DFT results

We ran PBEsol + Boltzmann transport with a constant mean free path on Laves phase CsBi2 [Fd-3m] (r2SCAN lattice parameters and atomic positions) (remark: the same calculation in r2SCAN missed its lab check; without dispersion, so weakly bound layers or chains may lie too far apart) and found that its 295 K ordinary Hall coeff. (low field, − for electrons, + for holes) is -0.442 ×10⁻¹⁰ m³/C. We ran detailed balance with unit sticking on rev-vdW-DF2 on CH3F on the (111) surface of rhodium (remark: this method missed its lab check on binding energies) and found that its log10 of the desorption rate constant in s⁻¹ at 200 °C is 12.2, its log10 of the desorption rate constant in s⁻¹ at 300 °C is 12.5 and its log10 of the desorption rate constant in s⁻¹ at 400 °C is 12.6. We ran HISS on an interstitial O2 molecule in amorphous In-Ga oxide (In:Ga = 1:2) (at a site beside a void where it rests at charge 0 as a triplet O2 molecule, with O bonded to no metal, and O bonded to no metal) (remark: a learned potential made the glass; not checked against measurements, and a related check on crystals missed; one site in one model; includes a lasting rearrangement of the glass) and found that its effective correlation energy U is -0.37 eV. We ran r²SCAN-D4/SMD//B3LYP-D4 on the aqueous Si(OSiH3)F2-OSiH3 + NH2O⁻ reaction (Si–O cleavage, SiO2 cluster model) (associative pathway, 3 additional explicit waters, etchant concentration 1 mol/L) (remark: this method missed its lab check) and found that its ΔG_PC relative to isolated reactants (T = 25 °C) is -36.5 kJ/mol. We ran B2GP-PLYP-D3(BJ)//ωB97X-D3(BJ) on the gas-phase dissociation Zr(NH2)(NMe2) → Zr(NH2) + NMe2 (remark: not checked against measurements; a ground state's spin is unsure; spin-contaminated) and found that its bond dissociation energy at 0 K is 3.86 eV. When an O atom (bonded to 1 In and 2 Zn; 1.63 Å from the defect) at interstitial H (charge -1; as a hydroxyl; nearest metals Zn at 2.4 Å, Zn at 2.5 Å, In at 2.6 Å, Zn at 2.7 Å and In at 2.9 Å) in amorphous In-Zn oxide (In:Zn = 1:5) is calculated with DFT-r2SCAN (remark: not checked against measurements; a learned potential made the glass; it may ionize in a larger cell; metals trap two of the electrons, and in HSE06 such forms are almost never as stable as charge +1; without the cell's charged background, about 0.2 eV higher per unit of positive charge; with the core hole its sign may differ), the ΔE_B(O 1s, initial state) with respect to the pristine-film O average is -0.60 eV and the O 1s BE shift (initial state only, same atom, defective minus pristine) is -0.03 eV. When AlH(CH3)2* dissociation to Al(CH3)2* and H* on the Al/Ni-terminated NiAl(110) surface at a preadsorbed Al coverage of 12.8 nm⁻² (periodic surface cell of 0.94 square nanometres) is calculated with harmonic transition-state theory on r²SCAN+rVV10//rev-vdW-DF2 (remark: the same calculation in rev-vdW-DF2 missed its lab check on clean surfaces' barriers; the surface itself rearranges), the log10(k_f/s⁻¹) at 200 °C is 10.6, the log10(k_f/s⁻¹) at 300 °C is 11.1, the log10(k_f/s⁻¹) at 400 °C is 11.4 and the log10 of the reactive sticking probability at 300 °C is 0.0. We ran DFT-HSE06 on the H interstitial next to F replacing O (H_i–F_O) in ordered Hf0.5Zr0.5O2 [Pc] (polar orthorhombic phase, Hf and Zr in alternate (001) planes, charge +1, spin 1/2, on the O site with 1 Hf and 2 Zr at a mean 2.11 Å, about C1 symmetry, nucleus: Zr with 6 O at 2.10 to 2.40 Å and 1 F at 2.20 Å, with the most spin) (remark: this charge is never the stable one) and found that its Voronoi spin population of the atom is 0.460 electrons, its atomic s spin population ρ_s (PAW sphere) is 0.040 electrons, its p-orbital spin population in the atom's PAW sphere is -0.001 electrons, its d contribution to the site's PAW-sphere spin magnetisation is 0.349 electrons and its N_f↑ − N_f↓ in the atom's PAW sphere is 0.001 electrons. We ran rev-vdW-DF2//r²SCAN+rVV10 on the etch step (*Ge)(*GeH)2GeH + HF(g) + HF(g) → (*Ge)(*GeH)2GeF + HF(g) + H2(g) (HF replacing H, with a second HF as the proton's relay) on Ge(110) surface with each topmost Ge atom bonded to one H atom (lateral cell size: 1.36 nm²) (remark: not checked against measurements) and found that its E_coads (both molecules before reaction, negative when bound) is -0.48 eV, its energy of reaction for infinitely separated reactants and products is -0.44 eV, its adsorbed product complex energy with respect to the isolated reactants is -0.92 eV and its energy cost of releasing both volatile products from the surface into the gas phase is 0.48 eV. When an O atom (neighbours Ga at 1.82 Å (which has 4 O), In at 2.08 Å (5 O), In at 2.13 Å (5 O)) in amorphous indium gallium oxide with an atomic In:Ga ratio of 3:1 (pristine, quenched model 3, 1 eV broadening, energies calibrated against the measured ZnO peak) is calculated with LAK with a full core hole on r²SCAN geometries (remark: such values missed their lab check; a learned potential made the glass), the oxygen K-edge XAS onset (0.25 Mb cross-section threshold) is 531.54 eV, the center of gravity of the O K-edge absorption from 528 to 548 eV is 538.60 eV, the oxygen K-edge absorption peak energy (1st of 2 peaks) is 534.3 eV and the E_peak (O K-edge XAS, 2nd of 2 peaks) is 539.4 eV. When 1H-CaAlSi is calculated with PBEsol + Boltzmann transport with electron-phonon scattering (remark: the same calculation in r2SCAN missed its lab check; the phonons aren't converged), the electron-phonon resistivity at 295 K along [100] is 52.6 uOhm cm, the phonon-limited electrical resistivity along c at 295 K is 218 uOhm cm, the electron-phonon resistivity ρ_e-ph at 295 K (inverse of the orientationally averaged conductivity) is 70.4 uOhm cm and the carrier mean free path of the electrons at 295 K, as the ρλ product over the electron-phonon resistivity is 2.36 nm. When *CH2CH → *CH2C + *H on t-WSi2(112) (tetragonal phase, Si-terminated) is calculated with harmonic transition-state theory on optB88-vdW//rev-vdW-DF2 (remark: the same calculation in rev-vdW-DF2 missed its lab check on barriers; the barrier may be too low, as DFT didn't follow the whole path), the log10(k_f/s⁻¹) at 200 °C is 3.5, the log10(k_f/s⁻¹) at 300 °C is 5.2 and the log10(k_f/s⁻¹) at 400 °C is 6.4.